DFT results

CaF2 [Fm-3m] | LDA+U | calculated band gap 7.33 eV; vs expt.: band gap = 11.8 eV